A sheet of SnPtSe4 was studied in rVV10, where its VBM depth below vacuum equals 5.51 eV.
Within PBEsol, Ta2VC3 (P-6, no. 174) is found to have a crystallographic density Dx of 11.33 g cm⁻³, an average nearest-neighbor distance of 2.099 Å, a length of lattice vector a of 5.068 Å, a cell length c of 2.957 Å and an average distance from the C site to its 5 nearest neighbors of 2.123 Å.
Within TPSS, rhombohedral perovskite LaAlO3 (+3% biaxial strain in the (11-20) plane) is found to have a directionally averaged hole effective mass (harmonic mean) of 1.330 m_0.
Pb2CdCl6 (I4/mmm) was studied in PET-OMAD-S (machine-learned potential), where its volume per atom equals 25.9 Å3/atom.